Computed values

At the PBEsol level, TiCo6Si6 (space group P6/mmm, #191) (remark: without LO-TO splitting) shows a maximum zone-center phonon frequency (no LO-TO splitting) of 499 cm⁻¹.
At the PBEsol level, HfTiB4 (space group I-4m2) (remark: without LO-TO splitting) shows a maximum zone-center phonon frequency (no LO-TO splitting) of 916 cm⁻¹.